Simulation summary

ordered InAs₀.₈Sb₀.₂ [R-3m]
functional: HSE06
density of states within about 0.2 eV of the Fermi level: 0.356 states/eV per atom

Al₃B₂N₃P₂ [R3m]
functional: PBEsol
density of states within about 0.2 eV of the Fermi level: 0.151 states/eV per atom

Fe4Ni3Mn [Pmmm]
functional: PBEsol
remark: doubtful
density of states within about 0.2 eV of the Fermi level: 0.724 states/eV per atom
spin polarisation near the Fermi level: -34.54 %
shear modulus (Hill average): 115.4 GPa
Young's modulus (Hill average): 290.5 GPa
largest spin moment on one atom: 2.506 μB
Poisson's ratio (Hill average): 0.258

AuCu [Pm-3m]
functional: AM05
density of states within about 0.2 eV of the Fermi level: 0.299 states/eV per atom
mean Fermi velocity: 10.98 10⁵ m/s
elastic constant C11: 171.5 GPa
elastic constant C12: 175.7 GPa
elastic constant C44: 91.22 GPa

Ni₈TaV [Pmmm]
functional: SG4
density of states within about 0.2 eV of the Fermi level: 1.464 states/eV per atom

AgAsCa [P-6m2]
functional: AM05
density of states within about 0.2 eV of the Fermi level: 0.254 states/eV per atom
mean Fermi velocity: 4.115 10⁵ m/s

NbPb₂TaY₂ [P-4m2]
functional: MS1
density of states within about 0.2 eV of the Fermi level: 0.969 states/eV per atom

CoGa₅Y [P4/mmm], on the lattice of UCoGa5
functional: HISS
density of states within about 0.2 eV of the Fermi level: 0.224 states/eV per atom

Ba2Pt3AuSn4 [P-4m2]
functional: r2SCAN
density of states within about 0.2 eV of the Fermi level: 0.461 states/eV per atom

GaRu₂U₂ [P4/mbm]
functional: HSE06
density of states within about 0.2 eV of the Fermi level: 0.967 states/eV per atom

Rb2Au6SnGe [R3m]
functional: LDA
density of states within about 0.2 eV of the Fermi level: 0.160 states/eV per atom

FeMnPb₂ [P4/mmm]
functional: PBEsol+SOC
density of states within about 0.2 eV of the Fermi level: 0.956 states/eV per atom
largest spin moment on one atom: 3.599 μB
largest orbital moment on one atom, in size: 0.190 μB

Ir₅Ta [C2/m], on the lattice of TaPt5
functional: SOGGA
density of states within about 0.2 eV of the Fermi level: 0.921 states/eV per atom

Ga₂NiRu₂ [I4mm], on the lattice of Ru2NiAl2
functional: revTPSS
density of states within about 0.2 eV of the Fermi level: 1.226 states/eV per atom

Pd₃Sn₄ [R-3m]
functional: r2SCAN
density of states within about 0.2 eV of the Fermi level: 0.338 states/eV per atom

Au₅BiNi [P4/mmm]
functional: LDA
density of states within about 0.2 eV of the Fermi level: 0.508 states/eV per atom
elastic constant C11: 147.9 GPa
elastic constant C12: 134.8 GPa
elastic constant C13: 120.6 GPa
elastic constant C33: 189.3 GPa
elastic constant C44: 37.16 GPa

AlPd₆Ta [P4/mmm], +1% uniaxial strain along [001]
functional: SG4
density of states within about 0.2 eV of the Fermi level: 0.116 states/eV per atom
energy relative to the unstrained cell: 0.904 meV/atom
uniaxial stress, positive in tension: 2.035 GPa

CuNi₂S₆ [C2/m]
functional: r2SCAN+rVV10
density of states within about 0.2 eV of the Fermi level: 0.548 states/eV per atom

Ni2CuSn4 [R-3m]
functional: r2SCAN
density of states within about 0.2 eV of the Fermi level: 0.327 states/eV per atom

ErPdAs2 [P4/nmm]
functional: HISS
remark: not the ground state
density of states within about 0.2 eV of the Fermi level: 0.931 states/eV per atom
spin polarisation near the Fermi level: -50.96 %
largest spin moment on one atom: 2.453 μB

Nb5Mo3 [P4/mmm], at 10 GPa
functional: PBEsol
remark: doubtful: the k-mesh, or the interpolation on it, may be too coarse
density of states within about 0.2 eV of the Fermi level: 0.712 states/eV per atom

Pt₂Si₄Zr₃ [C2/m], -0.75% biaxial strain in the (010) plane
functional: revTPSS
density of states within about 0.2 eV of the Fermi level: 0.292 states/eV per atom
energy relative to the unstrained cell: 1.449 meV/atom
mean in-plane stress, positive in tension: -1.956 GPa

GdCoGa2 [Cmmm]
functional: optPBE-vdW
density of states within about 0.2 eV of the Fermi level: 0.770 states/eV per atom
spin polarisation near the Fermi level: 0.54 %
largest spin moment on one atom: 6.780 μB

ClF₃Ta [Pm-3m]
functional: LAK
density of states within about 0.2 eV of the Fermi level: 0.392 states/eV per atom

MgPd₂Si₂Sr [P-3m1]
functional: LDA
density of states within about 0.2 eV of the Fermi level: 0.419 states/eV per atom

BiInS₂ [C2/m], at 6 GPa
functional: HSE06
density of states within about 0.2 eV of the Fermi level: 0.104 states/eV per atom

C49 Si₂Zr
functional: mTASK
density of states within about 0.2 eV of the Fermi level: 0.197 states/eV per atom

ClNdO₄Sb₂ [P4/mmm]
functional: PBEsol
remark: doubtful: the average over energy may be far from the value at the Fermi level itself, and can even change the other way
density of states within about 0.2 eV of the Fermi level: 0.777 states/eV per atom

BaCuTe₂ [P4/nmm], +1% biaxial strain in the (001) plane
functional: rVV10
density of states within about 0.2 eV of the Fermi level: 0.276 states/eV per atom

CuTe₄Ti₂ [C2/m]
functional: HSE06
density of states within about 0.2 eV of the Fermi level: 0.506 states/eV per atom
shear modulus (Hill average): 27.28 GPa
Young's modulus (Hill average): 69.52 GPa
Poisson's ratio (Hill average): 0.274
longitudinal speed of sound in a polycrystal: 3.644 km/s
transverse speed of sound in a polycrystal: 2.033 km/s

Al₄Co₅Ti [P4/mmm], +2% uniaxial strain along [110]
functional: r2SCAN
remark: doubtful
density of states within about 0.2 eV of the Fermi level: 0.336 states/eV per atom
spin polarisation near the Fermi level: 36.54 %
largest spin moment on one atom: 0.687 μB

BaMg₂Si₂Sr [P4mm], -2.4% uniaxial strain along [100]
functional: HSE06
density of states within about 0.2 eV of the Fermi level: 0.042 states/eV per atom